First-principles data

| Formula | Symmetry | Method | Result |
|---|---|---|---|
| CdCe2Cs2S6 | C2/m | r²SCAN+rVV10 | EFG tensor eigenvalue V_zz for Cd -2.99 ×10²¹ V/m²; quadrupole asymmetry parameter for cadmium 0.94 |
| Cr3PtN | P-4m2 | DFT (r2SCAN) | cell volume per atom 12.4 Å³/atom |